We ran SCAN on PtPdSi2 (Pmc21) and found that its density of states within about 0.4 eV of the Fermi energy is 0.247 states/eV per atom.

We ran DFT (PBE) on WGeSi (No. 63) (remark: doubtful: it includes the strain energy of another functional's geometry) and found that its formation energy per atom is -0.08 eV per atom.

When rock salt CdO is calculated with DFT (PBEsol) (remark: doubtful: the average over energy may be far from the value at the Fermi level itself, and can even change the other way), the density of states within about 0.4 eV of the Fermi energy is 0.046 states/eV per atom.

We ran DFT (PBE) on a free-standing 2D crystal of NbS2 (bilayer, 0° twist, S atop Nb) and found that its density of states within about 0.2 eV of the Fermi energy is 0.578 states/eV per atom.